{"compound": "orthorhombic Ga2AlAs2Sb", "space_group": "Imm2", "system": "(010) surface plane, 8.3 Å film", "method": "HSEsol", "CBM depth below vacuum [eV]": 3.9}